crystal, space group, case, theory, remark, result
elemental ruthenium, P63/mmc, "periodically ordered alloy containing 1 Zr_Ru per 16 Ru lattice sites, Ru15Zr (P-6m2), uncharged cell, stretched in the [0001] direction with all other strains free to relax", DFT (r2SCAN), "run without spin, though a magnetic state lies lower at the highest stress", transverse strain along [2-1-10] at 1% tensile strain -0.2 %; transverse strain along [2-1-10] at 2.5% tensile strain -0.6 %; transverse strain along [2-1-10] at 5% tensile strain -1.1 %; transverse strain along [2-1-10] at 7.5% tensile strain -1.5 %; transverse strain along [2-1-10] at 8.8% tensile strain -1.7 %; transverse strain along [2-1-10] at 10% tensile strain -1.9 %
PtAl2, Fm-3m, "fluorite-type structure, in tension along [110], other stresses relaxed", DFT (r2SCAN), past the first instability in r2SCAN, transverse strain along [001] at 17.5% tensile strain -3.7 %
Ti2N, P42/mnm, "anti-rutile-type structure, in tension along [001], other stresses relaxed", DFT (r2SCAN), -, lateral strain normal to both the tensile axis and [100] at 30% elongation -5.7 %; lateral strain normal to both the tensile axis and [100] at 32.5% elongation -6.2 %; lateral strain normal to both the tensile axis and [100] at 35% elongation -6.6 %
indium mononitride, P63mc, "wurtzite-type, stretched along [0001] with transverse and shear stresses relaxed to zero", DFT (r2SCAN), -, lateral strain normal to both the tensile axis and [2-1-10] at 20% elongation -1.8 %
molybdenum, Im-3m, "periodically ordered alloy containing 1 Cu_Mo per 16 Mo lattice sites, neutral Mo15Cu supercell, space group Pm-3m, uniaxial tension along [100], transverse stresses relaxed", DFT (r2SCAN), -, lateral strain normal to both the tensile axis and [010] at 12.5% elongation -3.7 %; lateral strain normal to both the tensile axis and [010] at 13.8% elongation -4.2 %; lateral strain normal to both the tensile axis and [010] at 15% elongation -4.7 %
copper, Fm-3m, "periodically ordered alloy containing 1 Te_Cu per 16 Cu lattice sites, Cu15Te, no net charge, symmetry Im-3m, stretched along [110], other stresses zero", DFT (r2SCAN), -, transverse strain along [001] at 1% tensile strain -0.9 %; transverse strain along [001] at 2.5% tensile strain -2.3 %; transverse strain along [001] at 5% tensile strain -4.8 %; transverse strain along [001] at 6.2% tensile strain -6.1 %; transverse strain along [001] at 7.5% tensile strain -7.5 %; transverse strain along [001] at 8.8% tensile strain -8.8 %
moly disilicide, P6222, "C40 crystal, stretched in the [10-10] direction, cell otherwise free to relax", DFT (r2SCAN), "treated as a metal, though r2SCAN gives it a small gap", lateral strain normal to both the tensile axis and [-12-10] at 13.9% elongation -3.3 %; lateral strain normal to both the tensile axis and [-12-10] at 15% elongation -3.7 %; lateral strain normal to both the tensile axis and [-12-10] at 16.2% elongation -4.0 %; lateral strain normal to both the tensile axis and [-12-10] at 17.5% elongation -4.5 %
vanadium trialuminide, I4/mmm, "D0₂₂-type, tensile strain along [001] with all other stress components relaxed", DFT (r2SCAN), "run without spin, though a magnetic state lies lower at the highest stress; past the first instability in r2SCAN", transverse strain along [100] at 17.5% tensile strain -1.2 %; transverse strain along [100] at 20% tensile strain -1.3 %; transverse strain along [100] at 22.5% tensile strain -1.4 %; transverse strain along [100] at 25% tensile strain -1.5 %; transverse strain along [100] at 27.5% tensile strain -1.6 %; transverse strain along [100] at 30% tensile strain -1.7 %